Simulation summary

Q: What does DFT (r2SCAN) give for InGaV2O8 (space group P-1, #2) (2 + 2 superlattice)?
A: The average distance between Ga and its 6 nearest neighbours is 2.029 Å.